Calculated properties

With HSE06, we obtain for the Σ5 (430)/(100)[001] asymmetric tilt grain boundary in diamond-cubic C (remark: not checked against measurements) a grain boundary energy of 3.024 J/m².
With r2SCAN, we obtain for the asymmetric 64° grain boundary (7 -5 10)/(3 -1 22) in C11b MoSi2 (remark: not checked against measurements) a grain boundary energy of 2.33 J/m².
Calculations on the symmetrical Σ3 (111) tilt boundary about [11̄0] in fcc aluminum with PBEsol (remark: the same calculation in r2SCAN missed its lab check; sensitive to the k-points) yield a grain boundary energy of 0.056 J/m².
With r2SCAN, we obtain for the asymmetric 52.2° grain boundary (3 -4 0)/(2 -11 10) (Σ75) in fcc Au (remark: not checked against measurements; sensitive to the k-points; may depend on the cell's size) a grain boundary energy of 0.38 J/m².
With PBEsol, we obtain for the asymmetric 48.9° grain boundary (1 -4 0)/(-10 -2 7) (Σ51) in bcc Nb (remark: not checked against measurements; may depend on the cell's size) a grain boundary energy of 1.31 J/m².
With RPBE, we obtain for the (221)[11̄0] Σ9 symmetric tilt grain boundary in fcc silver (remark: the same calculation in r2SCAN missed its lab check) a grain boundary energy of 0.361 J/m².
Calculations on the [11̄0] asymmetric tilt boundary Σ9 (5 5 11)/(1 1 13) in fcc-Ir with RPBE (remark: the same calculation in r2SCAN missed its lab check) yield a grain boundary energy of 1.305 J/m².
Calculations on the symmetric Σ13(320)[001] tilt boundary in an fcc copper bicrystal with r2SCAN (remark: this method missed its lab check) yield a grain boundary energy of 0.842 J/m² and an excess volume per area of 0.23 Å.
Calculations on the asymmetric 48.2° grain boundary (5 -7 1)/(-1 -1 1) (Σ15) in bcc W with r2SCAN (remark: not checked against measurements) yield a grain boundary energy of 2.8 J/m².
Calculations on the (325̄4) twin in WC-type TaN with r2SCAN (remark: not checked against measurements) yield a grain boundary energy of 3.218 J/m² and an excess volume per area of 0.57 Å.
Calculations on the Σ67 (776)[1-10] symmetric tilt grain boundary in bcc Mo with RPBE (remark: the same calculation in r2SCAN missed its lab check) yield a grain boundary energy of 1.886 J/m².
With RPBE, we obtain for the asymmetric 57° (6 1̄ 5̄ 9̄)/(2̄ 5 3̄ 1̄1) grain boundary in hcp Ru (remark: not checked against measurements) a grain boundary energy of 1.9 J/m².